Calculations on cubic HgCdBe6Te8 (space group F-43m) with WC yield a computed smallest direct gap of 1.103 eV.

With r2SCAN+rVV10, we obtain for monoclinic SnC2O4 (space group C2/c) a shortest Sn–neighbor distance in the first coordination shell of 2.243 Å and a longest Sn–neighbour distance in the first coordination sphere of 2.384 Å.